DFT results

compound, space group, method, result
HfTe₅ (hafnium pentatelluride), #63, DFT-r2SCAN, "plasma frequency for light polarized along a 1.18 eV; ω_p,b 0.18 eV; plasma frequency for light polarized along c 1.24 eV; average in-plane plasma frequency (r2SCAN) 1.21 eV"
GeSc₆Se₅(101̄) surface, #12, DFT-PBEsol, workfunction 3.30 eV
Si₃Tc₅, #140, "r²SCAN, from the Fermi surface", mean free-carrier plasma frequency ω_pl 2.92 eV
O₇Ti₂V₂, #2, DFT-r2SCAN, ρ 4.51 g/cm^3; decomposition energy (negative if stable) 12 meV per atom; cohesion energy 6.52 eV atom⁻¹
olivine-type Mg₂S₄Si, -, DFT-r2SCAN, "κ_L along a at room temperature (BTE, r2SCAN) 3.21 W/mK; lattice thermal conductivity along the b axis at room temperature (BTE, r2SCAN) 4.30 W/mK; c-axis κ_lat at room temperature from first-principles Boltzmann transport (r²SCAN) 6.55 W/mK; phonon mean free path at which the normalized cumulative κ_L reaches 0.5 (BTE with r2SCAN, T = 300 K) 29.3 nm; isotopically pure average lattice thermal conductivity at room temperature (r2SCAN, BTE) 4.77 W/mK; four-phonon scattering fraction for heat-carrying modes at room temperature from the Boltzmann transport equation with r2SCAN 5.6 %"
GaSnSr(101̄3) surface, #194, DFT-r2SCAN, surface energy per unit area 0.66 J m-2
La4Te3S, R-3m, r²SCAN+rVV10, ρ 6.39 g/cm^3; decomposition energy (negative if stable) 16 meV per atom; cohesion energy 5.40 eV atom⁻¹; Fermi-level density of states 0.55 per eV per atom
AsCaPd₂(101) surface, #62, DFT-r2SCAN, surface energy per unit area 0.89 J m-2
BKMgO₃, #198, "a photodiode's simulation (drift-diffusion, with HSE06's gap and AMSET on r²SCAN's bands)", photodiode cut-off frequency 0.24 GHz; efficiency-bandwidth product 0.01 GHz; photodiode saturation current density 45.9 A/cm²; quantum efficiency at a wavelength of 193 nm 2 %
CaLaN₄, #123, DFT-r2SCAN, incompressibility 108 GPa
GaNiZn, #131, DFT-r2SCAN, electron–phonon coupling constant times mean square phonon energy 85.9 meV²; ω_log (r2SCAN) 14.9 meV
Ba₃MgNb₂O₉ (barium magnesium niobate), #164, Boltzmann equation in r²SCAN, "coherence fraction κ_C/(κ_P + κ_C) at room temperature from r2SCAN BTE calculations 10.41 %; ratio of κ_L in the most conductive direction to that in the least conductive at room temperature (Boltzmann transport, r²SCAN) 1.09; smallest principal value of the lattice thermal conductivity tensor at room temperature from the Boltzmann transport equation with r²SCAN 4.84 W/mK; average frequency-normalised phonon broadening at room temperature at the r2SCAN level 2.1 %; lattice thermal conductivity (κ_xx + κ_yy + κ_zz)/3 at room temperature (r2SCAN, BTE) 5.13 W/mK"
AgCuGaInTe₄, #82, DFT-HSE06, atomic volume 30.7 Å³ per atom
B3 aluminum antimonide, -, "a thermal average over PBEsol's bands (fitted to HSE06's, with spin-orbit coupling)", hole conductivity effective mass (HSE06 bands) 0.391 m0
Li₂MgGeO₄ (lithium magnesium germanate), #7, phonons at Γ and the response to a field (r²SCAN), AMSET input static dielectric constant ε_0 6.0; effective polar-mode energy E_po 83 meV
Fe₂Hf₄In₅, #10, "r²SCAN, with independent particles", film k at 365 nm 2.97; real part of the film's complex refractive index at 365 nm 2.86